Compound & Symmetry & Case & Functional & Result \\
\hline
La2ZnCd & Pmm2 & on the lattice of La2ZnIn & SOGGA & density of states within about 0.2 eV of the Fermi level 0.945 states/eV per atom; mean Fermi velocity 2.990 10⁵ m/s \\
MgPd2Cd3 & P6/mmm, #191 & - & r2SCAN+SOC & density of states within about 0.2 eV of the Fermi level 0.377 states/eV per atom \\
CaPtSi2 & P63/mmc, #194 & with the lattice vectors of CaNiSi2 & r2SCAN+rVV10 & density of states within about 0.2 eV of the Fermi level 0.355 states/eV per atom \\
Ti5Pd & P4/mmm, #123 & - & LDA & density of states within about 0.2 eV of the Fermi level 1.306 states/eV per atom \\